[RPBE//r2SCAN+rVV10] ZnF2(110) slab, reaction Zn(acac)* + F* → Zn vacancy + ZnF(acac)(g) at a top Zn atom (originally bonded to 5 F), 1.65 nm² cell (remark: not checked against measurements): energy to desorb the etch product = 1.07 eV